{"compound": "Cs3LiCe2Te6", "space_group": "C2/m", "method": "r2SCAN+rVV10", "minimum Ce–Te interatomic distance [Å]": 3.09, "minimum Li–Te interatomic distance [Å]": 3.14, "minimum Cs–Te interatomic distance [Å]": 3.77}